Task: estimate the r2SCAN+SOC result for Ca2Au2Mg3ZnGa2 (space group C2) (remark: doubtful: the cell and its end members may not have kept one structure).
Answer: CaAuZn2Ga–CaAuMg2Ga mixing energy (I4mm endmembers as reference) -8.003 meV/atom